First-principles data

DFT-r2SCAN gives AuGaPd$_2$ (Fmmm) an average interband contribution to Im(ε) in the 800–2500 nm range of 52.
r2SCAN+rVV10 gives Ca$_2$P (Fm$\bar{3}$m) an average interband contribution to Im(ε) in the 800–2500 nm range of 0.35.